{"formula": "C18H14Cl2N2Pd", "sg": "C2/c", "xc": "r²SCAN+rVV10", "field gradient Vzz (N) [×10²¹ V/m²]": -3.79, "field gradient's asymmetry (N)": 0.23, "quadrupole coupling size (N) [MHz]": 1.87, "highest NQR line (N) [MHz]": 1.51, "field gradient Vzz (Cl) [×10²¹ V/m²]": 18.5, "field gradient's asymmetry (Cl)": 0.15}